DFT results

crystal; symmetry; theory; result
GeNi2PSr; I4mm; r²SCAN; "distance between the nearest nickel and phosphorus atoms 2.25 Å; distance between the nearest nickel and germanium atoms 2.35 Å; distance between the nearest strontium and nickel atoms 3.21 Å"
Sr2PdZnGa2; Ibam; r²SCAN; "distance between the nearest palladium and gallium atoms 2.59 Å; distance between the nearest zinc and gallium atoms 2.62 Å; distance between the nearest strontium and zinc atoms 3.23 Å"
TlMg(SO4)2; R-3; r²SCAN; "distance between the nearest sulfur and oxygen atoms 1.47 Å; distance between the nearest magnesium and oxygen atoms 2.06 Å; distance between the nearest thallium and oxygen atoms 2.81 Å"
Ag2LaPt; Cmcm; r²SCAN; "distance between the nearest platinum and silver atoms 2.81 Å; distance between the nearest lanthanum and platinum atoms 2.91 Å"
CaLa6Mg2; C2/m; r²SCAN; "distance between the nearest calcium and magnesium atoms 3.34 Å; distance between the nearest lanthanum and magnesium atoms 3.40 Å"
Au4TiY; P4/mmm; r²SCAN; "shortest Au–Au bond length 2.76 Å; distance between the nearest titanium and gold atoms 2.83 Å; distance between the nearest yttrium and gold atoms 2.99 Å"
Al2GaY; P4/mmm; r²SCAN; "shortest Al–Al bond length 2.99 Å; distance between the nearest yttrium and gallium atoms 2.99 Å"
AlHf2Ir3; P63/mmc; r²SCAN; "distance between the nearest iridium and aluminum atoms 2.51 Å; distance between the nearest hafnium and iridium atoms 2.84 Å"
AgCa2Cu; P21/m; r²SCAN; "distance between the nearest copper and silver atoms 2.64 Å; distance between the nearest calcium and silver atoms 3.09 Å"
C2In2Ta3Ti; P3m1; r²SCAN; "distance between the nearest titanium and carbon atoms 2.12 Å; distance between the nearest tantalum and carbon atoms 2.18 Å; distance between the nearest titanium and indium atoms 3.00 Å; distance between the nearest tantalum and indium atoms 3.02 Å"
AgAu2Pd4Pt; P4/mmm; r²SCAN; "distance between the nearest palladium and gold atoms 2.79 Å; distance between the nearest palladium and platinum atoms 2.79 Å; distance between the nearest silver and gold atoms 2.83 Å"
ordered spinel Li2Mn3NiO8; -; r2SCAN+U; "distance between the nearest manganese and oxygen atoms 1.88 Å; distance between the nearest lithium and oxygen atoms 1.95 Å; distance between the nearest nickel and oxygen atoms 2.06 Å"
Na3CoSc3O8; R-3m; r2SCAN+U; "distance between the nearest cobalt and oxygen atoms 1.94 Å; distance between the nearest scandium and oxygen atoms 2.09 Å; distance between the nearest sodium and oxygen atoms 2.39 Å"
Sc2CuAgSn2; P3m1; r²SCAN; "distance between the nearest copper and tin atoms 2.67 Å; distance between the nearest silver and tin atoms 2.71 Å; distance between the nearest scandium and copper atoms 2.84 Å; distance between the nearest scandium and silver atoms 2.86 Å"
CdLiO2Rb; C2/m; r²SCAN; "distance between the nearest lithium and oxygen atoms 1.96 Å; distance between the nearest cadmium and oxygen atoms 2.17 Å; distance between the nearest rubidium and oxygen atoms 2.82 Å"
H8Mn5O12S; P-1; r2SCAN+U; "distance between the nearest hydrogen and oxygen atoms 0.96 Å; distance between the nearest sulfur and oxygen atoms 1.47 Å; distance between the nearest manganese and oxygen atoms 2.10 Å"